HF/hexagonal La2O3(0001) at 1.7 HF nm⁻², from the clean surface, 1.20 nm² cell
functional: r2SCAN+rVV10
remark: a rebuilt layer, which a real surface needn't reach; from a provisional projection
ICOHP_avg,before of retained O–La back bonds for surface O that ends up bonded to 1 added H: -4.56 eV
average O-La back-bond ICOHP after surface modification (unbroken bonds, surface O with 1 added H): -3.05 eV